DFT results

Calculations on a surface O atom (bonded to 3 Hf; 0.5 Å below the surface's top heavy atom; one of 6 alike) of clean monoclinic HfO2(-111) surface with r²SCAN+rVV10 yield a min. O-Hf bond distance of 2.07 Å and a longest O–Hf bond of 2.26 Å.